Simulation summary

We ran r2SCAN with HSE06 band edges on a zirconium interstitial (Zr_i) in triclinic Y4Zr3O12 [No. 2] (at the allowed chemical potentials that minimize its formation energy) and found that its ΔE_f(q = +4) with the Fermi energy at the VBM is -12.21 eV, its ΔE_f(q = +3) with the Fermi energy at the VBM is -8.60 eV, its ΔE_f(q = +2) with the Fermi energy at the VBM is -4.89 eV, its ΔE_f(q = +1) with the Fermi energy at the VBM is -0.51 eV, its ΔE_f(q = 0) with the Fermi energy at the VBM is 4.42 eV and its ΔE_f(q = -1) with the Fermi energy at the VBM is 9.61 eV.

We ran r2SCAN on a statistically disordered mixed crystal of FePd1−xNix (x = 0.75) [No. 123] and found that its average Fe–Pd bond length is 2.60 Å, its average Fe–Ni bond length is 2.54 Å, its average Pd–Pd nearest-neighbor distance is 2.66 Å, its average Pd–Ni bond length is 2.58 Å and its average Ni–Ni nearest-neighbor distance is 2.53 Å.

We ran r2SCAN with HSE06 band edges on O vacancy in Mg6CdZnO8 [P4/mmm] (site 2f at 0 0.5 0) (remark: further charges may be stable) and found that its 300 K emission peak width (FWHM) for capture of a CBM electron by the +1 charge state is 0.61 eV.

We ran r2SCAN on the (101) surface of tetragonal FeCuSb [No. 129] (outermost layer Cu, subsurface Fe) and found that its tensile surface stress τ averaged over in-plane directions is -0.3 N/m.